DFT results

Q: What does ωB97M-V with measured sublimation enthalpies give for the reaction MoO2Br2(g) + 4 BH3(g) → Mo(s) + 2 BH2Br(g) + 2 BH2OH(g) + H2(g) (remark: this method missed its lab check)?
A: The reaction enthalpy at 298 K is -5.44 eV.

Q: What does ωB97M-V with measured sublimation enthalpies give for the reaction Ru(PhEt)(chd)(g) + 14 HCOOH(g) → Ru(s) + 28 CO(g) + 23 H2(g) (PhEt: ethylbenzene, chd: 1,3-cyclohexadiene) (remark: this method missed its lab check)?
A: The reaction enthalpy at 298 K is 21.80 eV.